DFT results

At the r²SCAN+rVV10 level, w-AlN:Fe with Fe at 25% of cation sites (σ = 0, single SQS configuration, Al36Fe12N48) (remark: this method missed its lab check; the gap is narrow, which makes responses unsure; an electronic state is unsure) shows a square of the thickness-mode electromechanical coupling factor kt of 5.3 %.